compound  symmetry  case  theory  remark  result  lab value
Ag$_4$SnSe$_5$ (silver tin selenide)  I4/m  neutral Ag vacancy defect, 40-atom cell  LDA  -  D(E) averaged from about 0.4 eV below to about 0.4 eV above E$_F$ 0.461 states/eV per atom  -
K$_3$B$_6$O$_{10}$Br  R3m  Rb dopant on a K site, 1 in 6  HSE  -  cell length a 10.13 Å; c lattice constant 9.009 Å; ⟨d$_{NN}$⟩ (dopant site, 6-fold coordination) 2.911 Å; change in cell volume per atom 1.054 %  -
HfTeH$_2$ (11-20)  R3m  10.6 Å film  r²SCAN  -  E$_{vac}$ − E$_{CBM}$ 3.75 eV  -
ordered Sr$_3$In$_{0.5}$Al$_{0.5}$ (100)  I4/mmm  11.4 Å film  r²SCAN  -  mean distance to the closest neighbouring atom 3.567 Å; z$_{max}$ − z$_{min}$ of the slab's atomic positions 8.892 Å; shortest nearest-neighbor distance 3.346 Å  -
ordered Sn$_{0.25}$Ge$_{0.5}$Si$_{0.25}$Se$_2$  P2  -  LAK  -  CBM effective mass 1.12 m_e  -
Sn$_3$Te (tin telluride)  P4/mmm  -  LDA  doubtful  average Fermi velocity 8.055 10⁵ m/s  -
SrCuO2  Cmcm  Sc substituting for Sr, 1 in 8  HSE  doubtful: it relaxed to a cell whose proportions differ from the given one's by over 8%  substitution energy -1.46 eV  -
intermetallic SrRhNiGa$_2$ (100)  I-4m2  6.2 Å film  GGA-PBEsol  -  calculated band gap E$_g$ 0.00 eV  -
intermetallic La$_2$Cu$_3$Al  P6$_3$/mmc  neutral Cu antisite on the Al site, 36-atom cell  HSE12s  -  D(E) averaged from about 0.4 eV below to about 0.4 eV above E$_F$ 0.432 states/eV per atom  -
antarcticite (CaH$_{12}$O$_6$Cl$_2$)  -  -  DD-RSH-CAM  -  calculated largest spacing between adjacent energy levels near the Fermi level 8.950 eV; calculated ε(lowest unoccupied) − ε(highest occupied) 8.950 eV  -
In$_4$Ga$_2$PAs$_5$  Pmm2  Ge dopant on an As site (site 3 of 5), 1 in 10  SG4  doubtful: it includes the strain energy of another functional's geometry  substitution energy 1.03 eV  -
CsBrF  I4/mmm  -  LDA  -  G$_H$ 10.52 GPa; VRH-averaged elastic modulus E 28.09 GPa; Poisson's ratio ν$_H$ in the Hill approximation 0.335; longitudinal sound velocity v$_l$ (polycrystalline) 3.025 km s⁻¹; transverse acoustic velocity v$_T$ in polycrystalline form 1.508 km s⁻¹; Debye temperature Θ$_D$ from the average sound velocity 166.4 K  -
CuAu-type CuInS$_2$  -  W dopant on an In site, 1 in 8  r²SCAN  -  calculated largest spacing between adjacent energy levels near the Fermi level 0.353 eV; calculated ε(lowest unoccupied) − ε(highest occupied) 0.077 eV  undoped CuInS2 (chalcopyrite, I-42d): band gap = 1.53 eV (300 K)
BaAu$_2$GaSi (barium gold gallium silicide)  P4/nmm  (100) surface, 9.1 Å film  WC  -  vacuum work function 3.61 eV  -
WMo3Cu2Al10  Cmmm  neutral Mo-on-Al antisite (next to 6 Al, 2 Cu, 2 Mo and 2 W), 32-atom cell  r²SCAN  -  D(E) averaged from about 0.4 eV below to about 0.4 eV above E$_F$ 0.291 states/eV per atom  -
Na$_2$TlSbI$_6$  R3  neutral Na vacancy defect (site 1 of 2), 30-atom cell, from the pure elements  optPBE-vdW  doubtful: it includes the strain energy of another functional's geometry  ΔE$_f$ 3.28 eV  -
intermetallic Co$_2$Pd  P-62m  neutral Co antisite on the Pd site, 36-atom cell, Pd-rich  r²SCAN  -  ΔE$_f$ -0.13 eV  -
ScCuSe$_2$ (scandium copper selenide)  P3m1  (11-20) surface, 7.8 Å film  r²SCAN  -  E$_{vac}$ − E$_{VBM}$ 5.19 eV  -
MnPt2Cu6  C2/m  (100) surface, 10.5 Å film  r²SCAN  not the ground state  vacuum work function 4.28 eV  -
intermetallic La$_8$Ag$_2$Al (110)  C2/m  4.9 Å film  r²SCAN  -  D(E) averaged from about 0.2 eV below to about 0.2 eV above E$_F$ 1.625 states/eV per atom  -
LaYAgCu  F-43m  (110) surface, 5.1 Å film  MS-PBEl  doubtful: it includes the strain energy of another functional's geometry  surface energy γ 0.85 J/m2  -
RbHg$_2$InTe$_4$ (rubidium mercury indium telluride)  I222  neutral Rb vacancy defect, 32-atom cell  LDA  doubtful: the moment doesn't fit the electron count, so bands are partly filled on this k-mesh  M$_{tot}$ per cell 0.743 μ_B; highest spin magnetic moment among all atomic sites 0.085 μ_B  -
Rb$_2$AgBiCl$_6$ (rubidium silver bismuth chloride)  I4/m  (100) surface, 14.6 Å film  r²SCAN+D3(BJ)-ATM  -  E$_{vac}$ − E$_{VBM}$ 6.06 eV  -
intermetallic Sc$_3$Ir$_2$NiSn$_3$  P-62m  In dopant on a Sn site, 16.7% In  WC  -  D(E) averaged from about 0.4 eV below to about 0.4 eV above E$_F$ 0.429 states/eV per atom  -